Relaxed structures from a DFT study of these cases:
- the Cl-F pair (Cl off-centre on a vacant Ru site and F off-centre on a vacant Ru site) in Ru (P63/mmc); 96-site supercell
- Cl off-centre on a vacant Ru site in Ru (P63/mmc); 96-site supercell
- F off-centre on a vacant Ru site in Ru (P63/mmc); 96-site supercell

They can include metastable forms, forms that only their symmetry keeps from distorting, and reference structures, such as a clean host or a free molecule. Many lattices were held, and may come from another functional. Learned potentials proposed many of the starting structures, and made any amorphous part.

A supercell with Cl in place of Ru and F in place of Ru (1 Cl, 1 F and 94 Ru atoms), relaxed in r2SCAN:
96
Lattice="10.8325 0 0 -5.4162 9.3812 0 0 0 12.8055" pbc="T T T"
Cl -0.439 1.817 0.691
Ru 8.068 1.541 1.083
Ru 2.781 1.6 1.083
Ru 5.416 1.562 1.067
Ru 4.068 3.897 1.072
Ru 6.775 3.906 1.075
Ru -1.362 3.969 1.083
Ru 1.413 3.96 1.068
Ru -2.707 6.255 1.067
Ru -0.002 6.252 1.078
Ru 2.7 6.259 1.067
Ru 5.429 6.255 1.072
Ru -4.057 8.518 1.083
Ru 4.047 8.523 1.068
Ru -1.354 8.599 1.058
Ru 1.355 8.602 1.078
Ru 1.35 0.784 3.239
Ru 4.065 0.787 3.195
Ru 6.763 0.783 3.216
Ru 2.705 3.121 3.19
Ru 5.421 3.127 3.211
Ru 8.14 3.118 3.207
Ru -1.359 5.478 3.216
Ru 1.358 5.475 3.21
Ru 4.063 5.472 3.211
Ru 6.773 5.468 3.211
Ru -2.711 7.813 3.195
Ru -0.004 7.82 3.209
Ru 2.708 7.813 3.21
Ru 5.42 7.823 3.19
Ru 9.481 0.764 3.252
Ru 0.017 3.134 3.252
Ru 0.003 1.562 5.323
Ru 2.712 1.562 5.34
Ru 5.411 1.563 5.337
Ru 8.121 1.562 5.344
Ru -1.355 3.913 5.344
Ru 1.354 3.911 5.348
Ru 4.059 3.907 5.332
Ru 6.773 3.907 5.337
Ru -2.71 6.259 5.337
Ru 0 6.256 5.337
Ru 2.706 6.255 5.339
Ru 5.416 6.258 5.332
Ru -4.059 8.597 5.34
Ru 1.352 8.599 5.337
Ru 4.06 8.598 5.348
Ru -1.36 8.603 5.35
Ru 1.355 0.781 7.486
Ru 4.055 0.788 7.479
Ru 6.765 0.78 7.466
Ru 9.479 0.782 7.474
Ru 0 3.127 7.474
Ru 2.706 3.122 7.463
Ru 5.413 3.13 7.47
Ru 8.124 3.127 7.458
Ru -1.355 5.478 7.466
Ru 1.355 5.475 7.476
Ru 4.059 5.474 7.466
Ru 6.767 5.474 7.47
Ru -2.717 7.821 7.479
Ru -0.005 7.821 7.474
Ru 2.706 7.816 7.476
Ru 5.42 7.822 7.463
Ru 0.02 1.552 9.584
Ru 2.688 1.552 9.613
Ru 5.419 1.57 9.589
Ru 8.108 1.566 9.585
Ru -1.364 3.922 9.585
Ru 1.361 3.905 9.607
Ru 4.066 3.914 9.595
Ru 6.774 3.907 9.595
Ru -2.712 6.249 9.589
Ru 5.414 6.248 9.595
Ru -0.001 6.259 9.596
Ru 2.707 6.255 9.593
Ru -4.062 8.622 9.613
Ru -1.363 8.605 9.617
Ru 1.349 8.598 9.596
Ru 4.069 8.595 9.607
Ru 9.402 0.736 11.688
Ru 4.106 0.786 11.718
Ru 6.752 0.784 11.727
Ru 5.42 3.128 11.732
Ru 8.121 3.129 11.716
Ru 0.002 3.216 11.688
Ru 2.734 3.167 11.724
Ru -1.365 5.487 11.727
Ru 1.354 5.472 11.727
Ru 4.071 5.468 11.737
Ru 6.772 5.468 11.732
Ru -2.69 7.777 11.718
Ru 0.004 7.815 11.735
Ru 2.708 7.818 11.727
Ru 5.395 7.776 11.724
F 1.491 0.703 12.543

A supercell with Cl in place of Ru and F in place of Ru (1 Cl, 1 F and 94 Ru atoms), relaxed in r2SCAN:
96
Lattice="10.8325 0 0 -5.4162 9.3812 0 0 0 12.8055" pbc="T T T"
Cl 0.404 1.33 0.371
Ru 2.737 1.578 1.071
Ru 5.427 1.561 1.071
Ru 8.09 1.562 1.086
Ru -1.37 3.939 1.086
Ru 4.067 3.909 1.078
Ru 6.774 3.907 1.071
Ru 1.383 3.964 1.082
Ru -2.701 6.246 1.071
Ru 5.419 6.25 1.078
Ru -0.003 6.257 1.073
Ru 2.702 6.258 1.069
Ru 4.029 8.547 1.082
Ru -4.06 8.567 1.071
Ru -1.367 8.607 1.059
Ru 1.35 8.6 1.073
Ru 1.346 0.786 3.235
Ru 4.061 0.79 3.2
Ru 6.762 0.779 3.212
Ru 9.48 0.798 3.215
Ru -0.013 3.117 3.215
Ru 2.695 3.123 3.196
Ru 5.413 3.127 3.207
Ru 8.133 3.122 3.188
Ru -1.356 5.481 3.212
Ru 1.355 5.482 3.21
Ru 4.06 5.474 3.212
Ru 6.768 5.475 3.207
Ru -2.715 7.814 3.2
Ru -0.008 7.822 3.201
Ru 2.7 7.812 3.21
Ru 5.413 7.831 3.196
Ru -0.002 1.565 5.319
Ru 2.71 1.563 5.338
Ru 5.414 1.563 5.34
Ru 8.123 1.562 5.333
Ru -1.353 3.91 5.333
Ru 1.352 3.91 5.333
Ru 4.057 3.908 5.335
Ru 6.77 3.909 5.331
Ru -2.709 6.256 5.34
Ru -0.001 6.256 5.335
Ru 2.706 6.255 5.34
Ru 5.415 6.26 5.335
Ru -4.061 8.599 5.338
Ru -1.359 8.602 5.328
Ru 1.352 8.6 5.335
Ru 4.06 8.601 5.333
Ru 1.355 0.781 7.478
Ru 4.069 0.784 7.473
Ru 6.771 0.782 7.466
Ru 9.473 0.786 7.468
Ru -0.006 3.13 7.468
Ru 2.712 3.129 7.461
Ru 5.42 3.128 7.465
Ru 8.126 3.126 7.451
Ru -1.354 5.472 7.466
Ru 1.354 5.47 7.469
Ru 4.063 5.472 7.466
Ru 6.771 5.469 7.465
Ru -2.707 7.811 7.473
Ru -0.004 7.82 7.466
Ru 2.71 7.819 7.469
Ru 5.417 7.814 7.461
Ru -0.06 1.598 9.569
Ru 2.789 1.608 9.583
Ru 5.423 1.566 9.594
Ru 8.128 1.562 9.604
Ru -1.351 3.907 9.604
Ru 1.362 3.909 9.605
Ru 4.064 3.906 9.595
Ru 6.779 3.904 9.6
Ru -2.707 6.247 9.594
Ru 0.002 6.256 9.597
Ru 2.709 6.253 9.594
Ru 5.42 6.254 9.595
Ru -4.06 8.507 9.583
Ru -1.352 8.598 9.617
Ru 1.353 8.597 9.597
Ru 4.066 8.592 9.605
F 1.419 0.744 10.902
Ru 9.415 0.748 11.733
Ru 4.117 0.783 11.742
Ru 6.768 0.785 11.732
Ru 5.422 3.125 11.74
Ru -0.002 3.199 11.733
Ru 2.743 3.19 11.746
Ru -1.358 5.473 11.732
Ru 1.351 5.473 11.733
Ru 4.073 5.466 11.732
Ru 6.774 5.469 11.74
Ru -2.682 7.769 11.742
Ru -0.001 7.818 11.737
Ru 2.706 7.82 11.733
Ru 5.379 7.756 11.746
Ru 8.138 3.119 11.751

A supercell with Cl in place of Ru and F in place of Ru (1 Cl, 1 F and 94 Ru atoms), relaxed in r2SCAN:
96
Lattice="10.8325 0 0 -5.4162 9.3812 0 0 0 12.8055" pbc="T T T"
Cl 0 1.394 0.486
Ru 2.771 1.569 1.087
Ru 5.416 1.555 1.071
Ru 8.061 1.569 1.087
Ru 4.062 3.912 1.072
Ru 6.77 3.912 1.072
Ru -1.382 3.956 1.089
Ru 1.382 3.956 1.089
Ru 0 6.247 1.074
Ru 5.416 6.227 1.076
Ru -2.698 6.254 1.056
Ru 2.698 6.254 1.056
Ru -3.962 8.567 1.11
Ru -1.353 8.601 1.076
Ru 1.353 8.601 1.076
Ru 3.962 8.567 1.11
Ru 1.361 0.785 3.232
Ru 4.071 0.784 3.215
Ru 6.761 0.784 3.215
Ru 9.471 0.785 3.232
Ru 0 3.12 3.228
Ru 2.7 3.126 3.198
Ru 5.416 3.131 3.209
Ru 8.133 3.126 3.198
Ru -1.358 5.479 3.213
Ru 1.358 5.479 3.213
Ru 4.069 5.475 3.2
Ru 6.764 5.475 3.2
Ru -2.696 7.816 3.209
Ru 0 7.817 3.208
Ru 2.696 7.816 3.209
Ru 5.416 7.833 3.207
Ru 0 1.562 5.321
Ru 2.709 1.562 5.335
Ru 5.416 1.567 5.342
Ru 8.124 1.562 5.335
Ru -1.352 3.913 5.338
Ru 1.352 3.913 5.338
Ru 4.062 3.914 5.332
Ru 6.77 3.914 5.332
Ru 0 6.252 5.337
Ru 5.416 6.258 5.333
Ru -4.058 8.598 5.34
Ru -1.356 8.599 5.334
Ru 1.356 8.599 5.334
Ru 4.058 8.598 5.34
Ru -2.711 6.253 5.353
Ru 2.711 6.253 5.353
Ru 2.705 3.133 7.448
Ru 8.127 3.133 7.448
Ru 1.359 0.776 7.47
Ru 4.063 0.782 7.471
Ru 6.769 0.782 7.471
Ru 9.473 0.776 7.47
Ru 0 3.128 7.469
Ru 5.416 3.134 7.469
Ru -1.354 5.472 7.477
Ru 1.354 5.472 7.477
Ru 4.071 5.475 7.478
Ru 6.761 5.475 7.478
Ru -2.71 7.822 7.479
Ru 0 7.816 7.462
Ru 2.71 7.822 7.479
Ru 5.416 7.82 7.471
Ru 0 1.551 9.587
Ru 2.728 1.577 9.583
Ru 5.416 1.566 9.59
Ru 8.104 1.577 9.583
Ru -1.355 3.905 9.602
Ru 1.355 3.905 9.602
Ru 4.059 3.905 9.594
Ru 6.774 3.905 9.594
Ru -2.713 6.253 9.611
Ru 0 6.252 9.598
Ru 2.713 6.253 9.611
Ru 5.416 6.287 9.607
Ru -4.074 8.577 9.594
Ru -1.342 8.599 9.593
Ru 1.342 8.599 9.593
Ru 4.074 8.577 9.594
Ru 1.465 0.765 11.663
Ru 4.071 0.784 11.725
Ru 6.761 0.784 11.725
Ru 9.367 0.765 11.663
Ru 2.72 3.13 11.745
Ru 5.416 3.128 11.73
Ru 8.112 3.13 11.745
Ru 0 3.166 11.727
Ru 4.049 5.443 11.726
Ru 6.783 5.443 11.726
Ru -1.352 5.464 11.734
Ru 1.352 5.464 11.734
Ru -2.663 7.814 11.718
Ru 0 7.822 11.737
Ru 2.663 7.814 11.718
F 5.416 7.951 12.467

A supercell with Cl in place of Ru and F in place of Ru (1 Cl, 1 F and 94 Ru atoms), relaxed in r2SCAN:
96
Lattice="10.8325 0 0 -5.4162 9.3812 0 0 0 12.8055" pbc="T T T"
Cl 0 1.564 0.428
Ru 2.767 1.565 1.085
Ru 5.416 1.558 1.07
Ru 8.066 1.565 1.085
Ru 4.059 3.907 1.068
Ru 6.773 3.907 1.068
Ru -1.385 3.959 1.085
Ru 1.385 3.959 1.085
Ru 0 6.249 1.072
Ru -2.703 6.257 1.07
Ru 2.703 6.257 1.07
Ru 5.416 6.258 1.068
Ru -4.034 8.548 1.085
Ru 4.034 8.548 1.085
Ru -1.358 8.602 1.072
Ru 1.358 8.602 1.072
Ru 1.349 0.785 3.229
Ru 4.067 0.782 3.212
Ru 6.765 0.782 3.212
Ru 9.483 0.785 3.229
Ru 0 3.121 3.229
Ru 2.699 3.122 3.193
Ru 5.416 3.131 3.21
Ru 8.133 3.122 3.193
Ru -1.357 5.477 3.212
Ru 1.357 5.477 3.212
Ru 4.065 5.471 3.21
Ru 6.767 5.471 3.21
Ru -2.706 7.813 3.212
Ru 0 7.818 3.2
Ru 2.706 7.813 3.212
Ru 5.416 7.828 3.193
Ru 0 1.564 5.322
Ru 2.708 1.557 5.341
Ru 5.416 1.566 5.337
Ru 8.124 1.557 5.341
Ru -1.348 3.912 5.341
Ru 1.348 3.912 5.341
Ru 4.06 3.907 5.333
Ru 6.773 3.907 5.333
Ru -2.71 6.253 5.337
Ru 0 6.256 5.329
Ru 2.71 6.253 5.337
Ru 5.416 6.257 5.333
Ru -4.056 8.603 5.341
Ru -1.352 8.598 5.329
Ru 1.352 8.598 5.329
Ru 4.056 8.603 5.341
Ru 1.408 0.751 7.459
Ru 4.063 0.779 7.468
Ru 6.769 0.779 7.468
Ru 9.424 0.751 7.459
Ru 2.706 3.126 7.464
Ru 5.416 3.13 7.466
Ru 8.126 3.126 7.464
Ru 0 3.189 7.459
Ru -1.353 5.475 7.468
Ru 1.353 5.475 7.468
Ru 4.065 5.471 7.466
Ru 6.768 5.471 7.466
Ru -2.705 7.818 7.468
Ru 0 7.818 7.464
Ru 2.705 7.818 7.468
Ru 5.416 7.82 7.464
F 0 1.564 8.862
Ru 2.767 1.568 9.608
Ru 5.416 1.559 9.595
Ru 8.066 1.568 9.608
Ru 4.06 3.907 9.6
Ru 6.773 3.907 9.6
Ru -1.388 3.957 9.608
Ru 1.388 3.957 9.608
Ru -2.704 6.257 9.595
Ru 0 6.257 9.604
Ru 2.704 6.257 9.595
Ru 5.416 6.257 9.6
Ru -4.037 8.546 9.608
Ru 4.037 8.546 9.608
Ru -1.352 8.598 9.604
Ru 1.352 8.598 9.604
Ru 1.421 0.743 11.678
Ru 9.412 0.743 11.678
Ru 4.07 0.779 11.741
Ru 6.762 0.779 11.741
Ru 2.703 3.124 11.733
Ru 5.416 3.13 11.739
Ru 8.129 3.124 11.733
Ru 0 3.204 11.678
Ru -1.355 5.481 11.741
Ru 1.355 5.481 11.741
Ru 4.065 5.471 11.739
Ru 6.768 5.471 11.739
Ru -2.701 7.812 11.741
Ru 0 7.818 11.741
Ru 2.701 7.812 11.741
Ru 5.416 7.823 11.733

A supercell with Cl in place of Ru and F in place of Ru (1 Cl, 1 F and 94 Ru atoms), relaxed in r2SCAN:
96
Lattice="10.8325 0 0 -5.4162 9.3812 0 0 0 12.8055" pbc="T T T"
Ru 2.732 1.508 1.064
Ru 5.424 1.571 1.067
Ru 8.103 1.556 1.066
Cl 0.451 2.299 1.065
Ru 4.104 3.863 1.067
Ru 6.757 3.896 1.068
Ru -1.428 3.968 1.067
Ru -2.711 6.262 1.067
Ru -0.042 6.299 1.064
Ru 5.415 6.257 1.066
Ru 2.72 6.364 1.063
Ru -4.055 8.556 1.067
Ru -1.35 8.597 1.068
Ru 1.363 8.606 1.066
Ru 4.054 8.589 1.066
F 1.958 4.385 1.185
Ru 4.07 0.781 3.213
Ru 6.768 0.782 3.209
Ru 9.483 0.77 3.227
Ru 5.427 3.123 3.218
Ru 8.123 3.118 3.199
Ru -1.355 5.473 3.2
Ru 1.337 5.477 3.224
Ru 4.06 5.466 3.2
Ru 6.765 5.47 3.212
Ru -2.705 7.812 3.21
Ru 0.002 7.819 3.21
Ru 2.713 7.831 3.217
Ru 5.413 7.821 3.196
Ru 1.352 0.753 3.251
Ru 0.011 3.132 3.256
Ru 2.713 3.094 3.262
Ru -0.004 1.56 5.333
Ru 2.716 1.562 5.334
Ru 5.422 1.565 5.339
Ru 8.126 1.567 5.335
Ru -1.362 3.913 5.34
Ru 1.354 3.913 5.342
Ru 4.064 3.904 5.339
Ru 6.774 3.906 5.342
Ru 0.006 6.25 5.318
Ru -2.704 6.254 5.34
Ru 2.709 6.257 5.336
Ru 5.411 6.255 5.339
Ru -4.057 8.598 5.333
Ru -1.351 8.597 5.338
Ru 1.358 8.601 5.334
Ru 4.064 8.602 5.338
Ru 1.355 0.783 7.471
Ru 4.065 0.78 7.47
Ru 6.774 0.785 7.47
Ru 9.478 0.782 7.47
Ru -0.002 3.132 7.47
Ru 2.705 3.125 7.471
Ru 5.417 3.129 7.47
Ru 8.122 3.124 7.47
Ru -1.35 5.477 7.472
Ru 1.355 5.479 7.469
Ru 4.058 5.472 7.471
Ru 6.771 5.476 7.471
Ru -2.706 7.816 7.469
Ru -0.001 7.815 7.468
Ru 2.71 7.817 7.469
Ru 5.419 7.822 7.47
Ru -0.005 1.563 9.609
Ru 2.713 1.562 9.602
Ru 5.42 1.567 9.602
Ru 8.124 1.569 9.605
Ru -1.363 3.913 9.601
Ru 1.353 3.916 9.605
Ru 4.062 3.904 9.604
Ru 6.772 3.907 9.599
Ru -2.705 6.255 9.601
Ru 0.002 6.252 9.613
Ru 2.708 6.259 9.602
Ru 5.409 6.255 9.604
Ru -4.058 8.599 9.607
Ru -1.353 8.599 9.601
Ru 1.356 8.602 9.605
Ru 4.063 8.603 9.602
Ru 1.351 0.755 11.69
Ru 4.068 0.782 11.727
Ru 6.767 0.783 11.729
Ru 9.482 0.772 11.713
Ru 0.018 3.142 11.688
Ru 2.712 3.105 11.682
Ru 5.423 3.126 11.726
Ru 8.122 3.119 11.741
Ru -1.353 5.473 11.74
Ru 1.34 5.483 11.707
Ru 4.051 5.463 11.743
Ru 6.764 5.471 11.728
Ru -2.705 7.815 11.729
Ru -0.001 7.821 11.728
Ru 2.713 7.831 11.723
Ru 5.412 7.823 11.744

A supercell with Cl in place of Ru and F in place of Ru (1 Cl, 1 F and 94 Ru atoms), relaxed in r2SCAN:
96
Lattice="10.8325 0 0 -5.4162 9.3812 0 0 0 12.8055" pbc="T T T"
Cl -0.445 1.82 0.793
Ru 8.051 1.547 1.074
Ru 2.763 1.594 1.072
Ru 5.405 1.562 1.069
Ru 4.065 3.898 1.065
Ru 6.768 3.91 1.065
Ru -1.377 3.981 1.074
Ru 1.413 3.969 1.088
Ru -2.712 6.265 1.069
Ru -0.005 6.254 1.064
Ru 2.698 6.26 1.06
Ru 5.426 6.257 1.065
Ru -4.061 8.537 1.072
Ru 4.039 8.519 1.088
Ru -1.359 8.602 1.08
Ru 1.352 8.603 1.064
F 1.274 0.828 2.329
Ru 4.094 0.783 3.222
Ru 6.764 0.786 3.209
Ru 9.456 0.766 3.249
Ru 5.42 3.129 3.209
Ru 8.131 3.123 3.213
Ru 0.003 3.155 3.249
Ru 2.733 3.162 3.214
Ru -1.361 5.476 3.209
Ru 1.357 5.484 3.213
Ru 4.068 5.469 3.204
Ru 6.77 5.469 3.209
Ru -2.693 7.79 3.222
Ru -0.001 7.818 3.205
Ru 2.7 7.809 3.213
Ru 5.399 7.779 3.214
Ru 0.023 1.55 5.33
Ru 2.689 1.552 5.327
Ru 5.422 1.566 5.346
Ru 8.117 1.561 5.342
Ru -1.356 3.917 5.342
Ru 1.358 3.903 5.324
Ru 4.067 3.915 5.344
Ru 6.774 3.907 5.339
Ru -2.708 6.248 5.346
Ru 5.413 6.247 5.344
Ru 0 6.256 5.342
Ru 2.709 6.254 5.347
Ru -4.062 8.622 5.327
Ru -1.362 8.604 5.322
Ru 1.352 8.599 5.342
Ru 4.069 8.599 5.324
Ru 1.357 0.78 7.447
Ru 4.057 0.787 7.462
Ru 6.769 0.78 7.474
Ru 9.482 0.779 7.466
Ru 0.004 3.125 7.466
Ru 2.708 3.121 7.462
Ru 5.417 3.128 7.47
Ru 8.128 3.125 7.458
Ru -1.353 5.474 7.474
Ru 1.356 5.472 7.468
Ru 4.062 5.472 7.478
Ru 6.769 5.471 7.47
Ru -2.715 7.819 7.462
Ru -0.002 7.819 7.465
Ru 2.709 7.816 7.468
Ru 5.421 7.82 7.462
Ru 0.01 1.558 9.598
Ru 2.713 1.566 9.597
Ru 5.411 1.562 9.6
Ru 8.119 1.564 9.597
Ru -1.357 3.913 9.597
Ru 1.362 3.912 9.592
Ru 4.06 3.903 9.606
Ru 6.776 3.906 9.597
Ru -2.709 6.259 9.6
Ru -0.001 6.257 9.603
Ru 2.705 6.256 9.599
Ru 5.42 6.259 9.606
Ru -4.062 8.594 9.597
Ru -1.357 8.601 9.588
Ru 1.351 8.598 9.603
Ru 4.064 8.591 9.592
Ru 9.452 0.749 11.71
Ru 1.38 0.767 11.69
Ru 4.059 0.79 11.749
Ru 6.757 0.781 11.723
Ru 2.709 3.121 11.747
Ru 5.418 3.128 11.732
Ru 8.116 3.132 11.722
Ru 0.015 3.166 11.71
Ru -1.36 5.484 11.723
Ru 1.354 5.471 11.729
Ru 4.062 5.472 11.729
Ru 6.771 5.47 11.732
Ru -2.717 7.816 11.749
Ru -0.004 7.82 11.733
Ru 2.709 7.819 11.729
Ru 5.422 7.82 11.747
